Compound & Symmetry & Case & Theory & Result \\
\hline
monoclinic FePt$_4$Ni$_2$Pd & Pm & - & SevenNet-0 (machine-learned potential) & minimum optical phonon frequency ω$_{min}$ at the Γ point (imaginary modes negative) 47.60 cm⁻¹ \\
hexagonal vanadium diboride & - & -2.4% biaxial strain in the (0001) plane, other dimensions held & DFT-PBEsol & minimum optical phonon frequency ω$_{min}$ at the Γ point (imaginary modes negative) 520.2 cm⁻¹ \\
Rh5NiAl6 & Cmmm & - & DFT-PBEsol & minimum optical phonon frequency ω$_{min}$ at the Γ point (imaginary modes negative) 126.2 cm⁻¹ \\
tetragonal TiMnSe$_8$ & P422 & - & DFT (LDA) & minimum optical phonon frequency ω$_{min}$ at the Γ point (imaginary modes negative) -143.9 cm⁻¹ \\
hexagonal Ta$_4$Al$_{23}$ & P6$_3$/mmc & on the lattice of V4Al23 & SevenNet-0 (machine-learned potential) & minimum optical phonon frequency ω$_{min}$ at the Γ point (imaginary modes negative) 42.17 cm⁻¹ \\
rhombohedral SbAl$_2$B$_2$As$_5$ & R3m & - & PET-OMat-S (machine-learned potential) & minimum optical phonon frequency ω$_{min}$ at the Γ point (imaginary modes negative) 16.64 cm⁻¹ \\
hexagonal TaCu$_3$ & P$\bar{6}$m2 & - & DFT-HSE06 & minimum optical phonon frequency ω$_{min}$ at the Γ point (imaginary modes negative) 64.43 cm⁻¹ \\
tetragonal TiAu$_2$Ga & P4/mmm & - & DFT-PBEsol & minimum optical phonon frequency ω$_{min}$ at the Γ point (imaginary modes negative) 54.08 cm⁻¹ \\
K2CaSnO4 & P2/m & - & SevenNet-l3i5 (machine-learned potential) & minimum optical phonon frequency ω$_{min}$ at the Γ point (imaginary modes negative) 73.95 cm⁻¹ \\
hexagonal HfPo & P6$_3$/mmc & - & DFT-r2SCAN & minimum optical phonon frequency ω$_{min}$ at the Γ point (imaginary modes negative) 73.22 cm⁻¹ \\
orthorhombic YHfNO$_2$ & I2$_1$2$_1$2$_1$ & - & DFT-PBEsol & minimum optical phonon frequency ω$_{min}$ at the Γ point (imaginary modes negative) 11.22 cm⁻¹; mean high-frequency relative permittivity 5.936; static refractive index n(0) averaged over directions 2.436 \\
orthorhombic ordered Sn$_{0.75}$Si$_{0.25}$O$_2$ & C222 & - & DFT-PBEsol & minimum optical phonon frequency ω$_{min}$ at the Γ point (imaginary modes negative) 82.23 cm⁻¹; mean high-frequency relative permittivity 4.044; static refractive index n(0) averaged over directions 2.011 \\